Simulation summary

We ran PBEsol + defect scattering theory on the point defect Pt_i in CoSi2 (space group No. 225) (remark: not checked against measurements) and found that its Δρ_0/c in the dilute limit is 6.53 μΩ cm per at.%. When off-center O on the Si site in TiSi2 (space group No. 63) (Si site, Wyckoff 4c, nearest neighbor Si, d_NN = 2.51 Å) is calculated with PBEsol + defect scattering theory (remark: not checked against measurements), the Δρ_0,avg/c in the dilute limit is 66.4 μΩ cm per at.%.